Computed values

We ran r²SCAN + Kubo-Greenwood on PBEsol geometries on I randomly substituted for Ir in iridium (Fm-3m, #225) (5.8 defects per 100 lattice sites, static lattice, directionally averaged) and found that its electrical resistivity in the T → 0 limit is 30.6 micro-ohm cm and its concentration-normalised residual resistivity of the defects is 5.3 μΩ cm per % of sites.

We ran LDA + Kubo-Greenwood on PBEsol geometries on As randomly substituted for Cu in copper (Fm-3m, #225) (12.0 defects per 100 lattice sites, static lattice, directionally averaged) and found that its electrical resistivity in the T → 0 limit is 56.3 micro-ohm cm and its concentration-normalised residual resistivity of the defects is 4.7 μΩ cm per % of sites.

When Cr randomly substituted for W in tungsten (Im-3m, #229) (6.0 defects per 100 lattice sites, static lattice, directionally averaged) is calculated with PBEsol + Kubo-Greenwood (remark: the extrapolation to zero broadening is over 20% unsure; spin-orbit coupling, which is left out, would probably raise it), the electrical resistivity in the T → 0 limit is 1.8 micro-ohm cm and the concentration-normalised residual resistivity of the defects is 0.30 μΩ cm per % of sites.

When Ni36Al54N10 in the amorphous state (melt-and-quench structure, atoms held fixed) is calculated with PBEsol + Kubo-Greenwood (remark: the same calculation in r2SCAN missed its lab check on glasses; a learned potential made the glass), the resistivity at 0 K is 183 micro-ohm cm.